Simulation summary

When Mo migration by the interstitial mechanism in VN [P-6m2] is calculated with RPBE on r²SCAN geometries (remark: not checked against measurements; a lower path may be missing), the activation energy for migration within the (001) plane is 2.31 eV, the upper bound on the 3D migration barrier is 2.87 eV, the highest saddle-point energy along the Mo diffusion path relative to bulk Mo is 12.34 eV and the interstitial migration energy Em along a path that never takes a substitutional site is 1.57 eV.

When an ordered monolayer of the carboxylic acid C7HF5O2 (R-COOH → RCOO* + H*, R = pentafluorophenyl, H* on a surface anion) on clean monoclinic WO3(001) is calculated with rev-vdW-DF2 (remark: not checked against measurements; a small difference, which magnifies errors; at one density or more, protons moved, so the layer isn't quite the equation's product), the differential reaction energy per molecule from 1.84 to 3.69 molecules/nm² (negative = favorable) is -1.4 eV.

When an O atom (bonded to 3 Zn; to 1 Ga and 2 Zn without the defect; 3.20 Å from the defect) at an O vacancy holding two H (charge 0; as two H on metals; the missing O was bonded to 2 Ga and 1 Zn; nearest metals Ga at 1.7 Å, Ga at 2.9 Å, Ga at 3.1 Å, Zn at 3.6 Å and Ga at 3.7 Å) in a-GaZnO (Ga:Zn = 1:1) is calculated with HSE06 on r²SCAN geometries (remark: such values missed their lab check; a learned potential made the glass; includes a lasting rearrangement of the glass; the sign means little, as η is near 1), the ¹⁷O quadrupolar coupling constant C_Q is 3.88 MHz.

When solid FePb2(hfac)6 (molecular crystal, space group P-1, 1 formula unit per primitive cell, an ordered model of a disordered crystal) is calculated with r²SCAN-D4//rev-vdW-DF2 (remark: the same calculation in rev-vdW-DF2 missed its lab check on differences between like compounds; melting and decomposition are ignored; this method overstates metal-organics' vapor pressures, on average over tenfold; a very soft mode may overstate the entropy and pressure), the decimal logarithm of the saturated vapour pressure in Pa at 25 °C is -11.9, the decimal logarithm of the saturated vapour pressure in Pa at 175 °C is -0.2, the decimal logarithm of the saturated vapour pressure in Pa at 225 °C is 2.1, the decimal logarithm of the saturated vapour pressure in Pa at 275 °C is 3.9 and the sublimation temperature T_sub at a vapour pressure of 1 mmHg is 499 K.

We ran B3LYP-D4/C-PCM on aqueous Ge-H hydrolysis of the SiGe model cluster Ge(GeH3)(SiH3)2-H by H2O (direct reaction in pure water with 3 more waters included explicitly, no intermediate adduct) (remark: this method missed its lab check; ωB97M-V's barriers for Ge and SiGe are far above those from measured etch rates) and found that its Gibbs free energy rise ΔG (25 °C, between the two barrier-defining points of ωB97M-V) is 195.5 kJ mol⁻¹.

We ran PBEsol on vanadium replacing tungsten at the pure edge (1/2)⟨111⟩ dislocation in W [#229] (b = 1/2⟨111⟩, line direction ⟨112⟩, slip plane (110), defect spacing of 7.7 Å along the line) and found that its shortest bond length of V at the dislocation core is 2.41 Å, its Löwdin charge on V at the dislocation core is 0.28 e, its distance of the lowest-energy site from the dislocation core centre is 1.2 Å and its Voronoi excess volume of its most favourable core site before segregation is -2.9 %.

We ran PBEsol on Hf at the Σ5 symmetric tilt grain boundary on the (210) plane with [001] tilt axis in fcc Rh (A = 0.81 nm² per solute) (remark: the same calculation in r2SCAN missed its lab check) and found that its impurity segregation energy from substitutional solution in bulk rhodium, energetically most favourable site (negative if bound) is -0.56 eV.

When an In atom (bonded to 6 O; 3.80 Å from the defect) at an O vacancy holding one H (charge +1; as H on metal; the missing O was bonded to 2 In and 2 Ga; nearest metals Ga at 1.9 Å, In at 2.3 Å, Ga at 2.5 Å, In at 2.8 Å and Ga at 3.6 Å) in amorphous multicomponent oxide with In, Ga and Zn cations in a mole ratio of 2:3:1 is calculated with LAK on r²SCAN geometries (remark: such values missed their lab check, which had only other elements; a learned potential made the glass), the nuclear quadrupole interaction constant C_Q(¹¹⁵In) is 202 MHz.